Calculated properties

## GaBN2 (space group I-42d)
DFT-PBE results
total magnetic moment per atom: 0.0 μB per atom

## LaMnO(BO3) (space group Pnma)
DFT-r2SCAN results
E_f: -2.9 eV per atom

## BaNdCr2O6 (space group P4/mmm)
DFT-PBE results
V/N: 12 Å3/atom

## RbWF7 (space group R3m)
DFT-PBE results
V/N: 31 Å3/atom

## simmonsite Na2LiAlF6
a fit to the RPA's screening (on r2SCAN's bands) results
range-separation parameter μ: 1.50 Å⁻¹

## RaOs2O6 (space group Amm2)
DFT-r2SCAN results
largest site-resolved magnetic moment: 0.95 Bohr magnetons
saturation magnetization: 0.00 T
energy of the lowest non-ferromagnetic order relative to the ferromagnetic state: -132 meV per magnetic atom

## Fe3Ni (space group P4/mmm)
DFT-r2SCAN results
total magnetic moment per atom: 2.3 μB per atom

## Mn2SbBr (space group P-3m1)
r2SCAN+U+rVV10 results
total magnetic moment per atom: 0.0 μB per atom

## CaLa3Bi2 (space group Immm)
DFT-r2SCAN results
largest site-resolved magnetic moment: 0.16 Bohr magnetons
saturation magnetization: 0.06 T
magnitude of the spin polarisation P at the Fermi energy: 9 %
energy of the lowest non-ferromagnetic order relative to the ferromagnetic state: 2 meV per magnetic atom

## MgZr2Nb (space group Fm-3m)
DFT-PBE results
total magnetic moment per atom: 0.0 μB per atom

## HgTaS2 (space group P-6m2)
r2SCAN+rVV10 results
V/N: 21 Å3/atom

## LiYTe2 (space group P-421m)
r2SCAN+rVV10 results
total magnetic moment per atom: 0.0 μB per atom

## CoFeGaO4 (space group Imma)
r2SCAN+U results
E_f: -1.8 eV per atom

## HfIrSi (space group P213)
DFT-PBE results
V/N: 18 Å3/atom

## LuScNi2 (space group Fm-3m)
DFT-r2SCAN results
V/N: 17 Å3/atom

## ThSnI6 (space group P-31c)
DFT-r2SCAN results
E_f: -1.1 eV per atom